detailed balance with unit sticking on rev-vdW-DF2 predicts that CH3CH(CH3)CH3 adsorbed on the Al-terminated RuAl(100) surface (remark: this method missed its lab check on binding energies) has a log₁₀ of the desorption rate coefficient in s⁻¹ at 200 °C of 11.6, a log₁₀ of the desorption rate coefficient in s⁻¹ at 300 °C of 12.1 and a log₁₀ of the desorption rate coefficient in s⁻¹ at 400 °C of 12.4.
PBEsol on r2SCAN geometries gives an added Na atom in a-SiCN:H (H content 39 at.%) (charge state 0, averaged over the lowest-energy site in each cell) (remark: not checked against measurements; the glass is a bond-switching model; charge or spin leaves the guest in some cells; the glass settled further in some cells) a solution energy relative to bulk Na of 0.62 eV and an E_sol vs. isolated Na atom of -0.53 eV.